MnNiAs2 [P-3m1]
functional: DFT (PBE)
remark: not the ground state
volume: 15.0 Å³ per atom

HfZr2MoO8 [Pmm2]
functional: DFT (PBEsol)
remark: doubtful
largest spin moment on one atom: 1.705 μB